DFT results

compound, space group, case, theory, remark, result
SiCl4 adsorbed on bare Mo(110), -, "coverage 0.89 per nm², intact", r2SCAN+rVV10, "at best metastable, as a reacted form is lower in r2SCAN+rVV10", slab deformation energy 0.08 eV; deformation energy of the adsorbate 0.02 eV; interaction energy of the deformed adsorbate and surface -0.87 eV; adsorption energy contribution from nonlocal vdW correlation -0.53 eV; adsorption-induced change in zero-point energy 0.01 eV; largest harmonic wavenumber of the adsorbed species 599 cm-1
freestanding (011)-oriented monoclinic ZrO2 (P21/c) thin film with a thickness of 8 cation layers, -, with 2 H2O taken up on each face per 38 Å² cell, r2SCAN+rVV10, not checked against measurements, ⟨M–OH⟩ bond length for surface OH shared by 3 metal centers 2.28 Å; average Bader charge on surface OH groups coordinated to 3 metal atoms -0.70 e
the gas-phase dissociation MoF3Cl3⁺ → MoF3Cl2⁺ + Cl, -, -, ωB97M-V//ωB97X-D3(BJ), not checked against measurements, dissociation energy at 0 K 0.44 eV
a-InGaZnO4 obtained at a quenching rate of 3 K ps⁻¹, -, "O atom (bonded to 2 In and 2 Ga; 2.91 Å from the defect) at an O vacancy holding one H (charge +1; as H on metal; the missing O was bonded to 3 In; nearest metals In at 2.1 Å, In at 2.1 Å, In at 2.2 Å, Zn at 2.9 Å and Ga at 3.4 Å)", LAK on r2SCAN geometries, such values missed their lab check; a learned potential made the glass, electric quadrupole coupling constant C_Q of the O-17 nucleus -3.48 MHz
amorphous gallium zinc oxide with an atomic Ga:Zn ratio of 5:1, -, "O atom (bonded to 3 Ga; 3.37 Å from the defect) at an O vacancy holding two H (charge 0; as two H on metals; the missing O was bonded to 2 Ga and 2 Zn; nearest metals Zn at 1.8 Å, Ga at 2.0 Å, Ga at 2.1 Å, Zn at 2.3 Å and Ga at 3.3 Å)", LAK on r2SCAN geometries, such values missed their lab check; a learned potential made the glass, electric quadrupole coupling constant C_Q of the O-17 nucleus 5.44 MHz
gaseous AlOBr, -, name: bromooxoaluminium, PBE0-D3(BJ)//ωB97X-D3(BJ), not checked against measurements, vertical ionization energy 9.92 eV; adiabatic ionization energy (AIE) 9.65 eV; vertical electron affinity EA_v 1.08 eV; EA_ad 1.85 eV; vertical photodetachment energy of the anion 2.68 eV
clean amorphous Al2O3 surface, -, "reaction Al(acac)* + Hacac(g) → Al(acac)2* + H* (on O) at a top Al atom (originally bonded to 3 O), 1.11 nm² cell", rev-vdW-DF2//r2SCAN+rVV10, not checked against measurements; a state may be metastable; one patch of a glass that a learned potential made, energy change on ligand uptake -1.64 eV
"Cu (111), bare", -, "reaction HfCp(NMe2)3 → C11H22HfN3* + H* (by C-H scission; HfCp(NMe2)3 = (cyclopentadienyl)tris(dimethylamido)hafnium) at a full inhibitor layer of diethyl sulfide (bound by Et2S → C4H9S* + ½ H2; 2.7 per nm²), less one molecule per cell,, 1.48 nm² cell, gas at 10 Pa", transition-state theory on r2SCAN+rVV10, not checked against measurements; an unconfirmed saddle; with estimated vibrations, "Arrhenius Ea of the reaction from the adsorbed state at 250 °C 0.69 eV; lg(A/s⁻¹) for the forward reaction of the adsorbed reactant, T = 250 °C 12.7; log10(k/s⁻¹) from the adsorbed state at 250 °C 6.1; decadic logarithm of the reverse reaction rate constant, k in s⁻¹, at 250 °C 10.3; log10 of the reactive sticking coefficient at 250 °C -4.6"
hexagonal ZrP, P63/mmc, r2SCAN structure, r2SCAN+SOC + Boltzmann transport with a constant mean free path, not checked against measurements, three-axis average of the transverse orbital MR at a field-mean free path product of 100 T nm 3.8 %; three-axis average of the transverse orbital MR at a field-mean free path product of 1000 T nm 100 %; orbital LMR at B × MFP = 100 T nm (mean of three axes) 1.7 %; orbital LMR at B × MFP = 1000 T nm (mean of three axes) 29 %
Rh(CH2CHCH) adsorbed on Al/Rh-terminated RhAl(110), -, -, r2SCAN+rVV10//rev-vdW-DF2, the same calculation in rev-vdW-DF2 missed its lab check, "formation energy (reference species: Rh(s), CH4(g), H2(g)) 3.86 eV"
(2×1)-reconstructed Si(100) carrying one Cl on every dimer atom, -, "etch step (*Ge)2SiCl2 + Cl(g) → (*Ge)SiCl3 + *Ge• (Cl• breaking the Si-Ge back bond, from the Si side; once the site has reacted with 1 Cl2; Ge in place of two of the site's Si neighbours), 1.18 nm² cell", transition-state theory on rev-vdW-DF2//r2SCAN+rVV10, r2SCAN+rVV10 missed its lab check on barriers; includes the strain of a crowded layer; semilocal DFT tends to lower or remove radicals' barriers; the path was followed in a higher electronic state; the saddle may be that of another motion, "log10 of the rate coefficient in s⁻¹ for crossing the activation barrier from the adsorbed state, 25 °C 11.0; log10 of the rate coefficient in s⁻¹ for crossing the activation barrier from the adsorbed state, 250 °C 11.5; log10 of the rate coefficient in s⁻¹ for crossing the activation barrier from the adsorbed state, 600 °C 11.7"
"amorphous multicomponent oxide with In, Ga and Zn cations in a mole ratio of 2:2:1", -, "Ga atom (bonded to 4 O at 1.81 to 1.96 Å), defect-free, quenched sample 2", r2SCAN with semicore states, such values missed their lab check; a learned potential made the glass, NQCC C_Q for Ga-71 24.2 MHz
WCl5/anatase TiO2(101) adsorption system with a bare substrate, -, "coverage 0.86 per nm², intact", RPBE-D3//r2SCAN+rVV10, not checked against measurements, Ead (negative values indicate attraction to the surface) -1.64 eV
reaction HfF2(OH)2(g) + e⁻ → HfF(OH)2(g) + F⁻(g), -, -, CCSD(T)//ωB97X-D3(BJ), not checked against measurements, 0 K thermochemical limit for the reaction 3.60 eV
gaseous SI⁺, -, "triplet, cation of: sulfur monoiodide", r2SCAN-D4//ωB97X-D3(BJ), "the singlet is spin-contaminated, so the true gap is probably about twice this", S–T gap E_singlet − E_triplet (without ZPVE) 0.28 eV
splitting of CH3CCH* into CH3C* and CH* on the C54-TiSi2(111) surface with silicon as the outermost layer, -, -, rev-vdW-DF2, this method missed its lab check, activation energy from the adsorbed reactant 1.27 eV; TS energy vs. gas-phase reactant -1.09 eV
the gas-phase dissociation SiF(SH)⁻ → SiF + SH⁻, -, -, ωB97M-V//ωB97X-D3(BJ), not checked against measurements, dissociation energy at 0 K 2.04 eV
amorphous In-Ga oxide (In:Ga = 1:2), -, "H atom (neighbours In at 1.84 Å (which has 5 O), Ga at 2.15 Å (4 O); nearest O at 2.59 and 2.72 Å) at interstitial H (charge -1; as H on metal; nearest metals In at 1.8 Å, Ga at 2.1 Å, Ga at 3.1 Å, Ga at 3.4 Å and Ga at 3.7 Å)", r²SCAN, "such values missed their lab check, which had only other elements; a learned potential made the glass; usually not the lowest form at this charge", nuclear quadrupole coupling constant C_Q of ²H 0.055 MHz; quadrupole asymmetry parameter η 0.07
"Al3Ti-on-Al3Ti(110) thermal ALD (Al-terminated starting surface, TiBr4 pulse then AlH(CH3)2 pulse)", -, "doses: 10 Pa for 2 s then 100 Pa for 10 s, with 5 s purges", a mean-field microkinetic model on optB88-vdW//rev-vdW-DF2 (worse than guessing on published processes), "this model missed its lab check; saturation is unsure, as dense layers rebuild the surface; the cycles deposit an excess of the co-reactant's metal, off the film's composition, with solid C favoured; the amount may depend on the film's assumed reach; the co-reactant alone keeps depositing its own metal", net Al loading per cycle at T = 300 °C 290000 atoms/nm²; net Ti loading per cycle at T = 300 °C 2.0 atoms/nm²
hafnon (HfSiO4), -, "pair made of N at the O position and a vacancy on the O sublattice (N(O)–V(O)), charge +2, spin 1/2, about Cs symmetry", PBEsol on HSE06 geometries, -, total spin population on the Hf atoms -0.01 electrons; total spin population on the N atoms 0.79 electrons; total spin population on the O atoms 0.21 electrons; total spin population on the Si atoms 0.01 electrons
third transition state in the aqueous cleavage of the Si-Si bond of SiH2(SiH3)-SiH3 (a cluster model of silicon) by OH⁻, -, "3 further explicit waters, etchant at 1 mol/L, associative path; at this point: H transfer", ωB97M-V/SMD//B3LYP-D4, -, q_IAO(central Si) 0.83 e; leaving-silicon IAO charge -0.08 e
bare Cu(111) versus amorphous Al2O3 with 7.2 OH per nm², -, "initial uptake of HfCl4 with no inhibitor, precursor at 10 Pa", transition-state theory on r2SCAN+rVV10 (no better than guessing on published processes), "this method missed its lab check on sticking probabilities; first steps on ideal surfaces, not a film's selectivity; one patch of a glass that a learned potential made; the limits are for a further step that takes 1 s or no time; the slab has a lower form; this approach missed its lab check on selectivity; uptake on Al2O3 may be too high", lower limit of log_10[R_uptake(Cu(111))/R_uptake(Al2O3)] at 150 °C -3.0; lower limit of log_10[R_uptake(Cu(111))/R_uptake(Al2O3)] at 250 °C -5.5; lower limit of log_10[R_uptake(Cu(111))/R_uptake(Al2O3)] at 350 °C -7.2; upper limit of log10 of the uptake rate on Cu(111) over that on Al2O3 at 150 °C 0.0; upper limit of log10 of the uptake rate on Cu(111) over that on Al2O3 at 250 °C 0.0; upper limit of log10 of the uptake rate on Cu(111) over that on Al2O3 at 350 °C 0.0
gaseous Ti(NH2)(NMe2)2, -, name: amidobis(dimethylamido)titanium, binary-encounter-Bethe (BEB) theory on Hartree-Fock orbitals with an ωB97M-V threshold, not checked against measurements; Hartree-Fock's electronic state may differ from DFT's, ⟨σ_ion v⟩ for Maxwellian electrons at kT_e = 2 eV 1.2e-15 m³/s; ⟨σ_ion v⟩ for Maxwellian electrons at kT_e = 3 eV 6.4e-15 m³/s; ⟨σ_ion v⟩ for Maxwellian electrons at kT_e = 5 eV 3.3e-14 m³/s; ⟨σ_ion v⟩ for Maxwellian electrons at kT_e = 10 eV 1.6e-13 m³/s
wurtzite Al0.75Sc0.25N:Si with 6.25% cation-site substitution and 2.08% of cation sites vacant for charge compensation, -, "(0001) film at +2% biaxial strain, one quasi-random Al32Sc12Si3N48 cell", LDA, the same calculation in r2SCAN+rVV10 missed its lab check, ε∞ perpendicular to c 5.20; high-frequency relative permittivity ε∞ along c 5.50
β-Si3N4, P63/m, "pair made of a vacancy on the N sublattice and the H interstitial (V(N)–H(i)), charge +1, spin 1/2, on the N site with 3 Si at a mean 1.73 Å, about Cs symmetry, nucleus: Si with 3 N at 1.71 to 1.73 Å, with the most spin", r2SCAN on HSE06 geometries, this charge is never the stable one, local spin population from Voronoi analysis 0.216 electrons
individual Fe atom on substrate-free graphene with an isolated C monovacancy, -, -, HSE06+rVV10 on r2SCAN+rVV10 geometries, the same calculation in r2SCAN+rVV10 missed its lab check, "E_ads at the most favorable site, referenced to the isolated atom, positive for binding 5.65 eV; energy change from an adatom on the pristine sheet to the most stable site -5.52 eV"
bare Ir(111) facet, -, "reaction B2H6 → H* + B2H5* (dissociative adsorption), 1.02 nm² cell", rev-vdW-DF2//r2SCAN+rVV10, not checked against measurements; other bonds change too, energy of the product relative to the separated reactants -2.66 eV
a-Zr2Al2O7, -, "reaction Zr-O + H2O → Zr-OH + H-O of one molecule with one Zr-O bond, at one 2.28 Å bond picked as typical, with the attacked Zr bonded to 8 O, and the leaving O to 2 Al and 2 Zr at angles of 99°, 102° and 135° to the bond, in the product", r2SCAN+rVV10, a learned potential made the glass; other bonds change too; the attacked bond doesn't fully break, separation between the Zr under attack and the departing O 2.29 Å; distance from the molecule-derived O to the attacked Zr site 2.11 Å; r(O_mol···H_transferred) 2.39 Å; d(O_leaving–H_transferred) 1.04 Å
NiAl, Pm-3m, "under a constant hydrostatic pressure of 8 GPa, in tension along [111], other stresses relaxed, stress and strain counted from the hydrostatic state", r²SCAN, -, transverse strain along [1-10] at 1% tensile strain -0.2 %; transverse strain along [1-10] at 2.5% tensile strain -0.5 %; transverse strain along [1-10] at 5% tensile strain -1.0 %; transverse strain along [1-10] at 7.5% tensile strain -1.5 %; transverse strain along [1-10] at 10% tensile strain -2.1 %; transverse strain along [1-10] at 12.5% tensile strain -2.5 %
"chromium-doped AlN, hexagonal BN-like polymorph with planarity enforced, 41.7% cation-site doping", -, "stress-free, one quasi-random Al28Cr20N48 cell", r2SCAN+rVV10, an electronic state is unsure, "cell volume normalized per cation site 20.20 Å^3; ratio of lattice constants c/a 1.227; total magnetic moment of the cell (spin only, ferromagnetic initialization) 60 μB"
the aqueous equilibrium [Cd(H2O)7]²⁺ + C2H4O7P2⁴⁻ ⇌ [Cd(C2H4O7P2)(H2O)4]²⁻ + 3 H2O, -, "ligand, in any protonation state: 1-hydroxyethane-1,1-diphosphonate", ωB97M-V/C-PCM//B3LYP-D4 with no outer waters, the same calculation in ωB97M-V/SMD missed its lab check, binding constant expressed as log10 K at 25 °C 42.2
isolated neutral O–Cs atom pair, -, "lowest electronic state found, classical scattering by the repulsive part of the potential, O striking Cs at rest, by laboratory energy", scalar-relativistic r2SCAN, not checked against measurements, nuclear stopping power per unit atomic number density at 112 eV 68.0 eV Å²; nuclear stopping power per unit atomic number density at 336 eV 125 eV Å²; nuclear stopping power per unit atomic number density at 1120 eV 201 eV Å²; nuclear stopping power per unit atomic number density at 3361 eV 276 eV Å²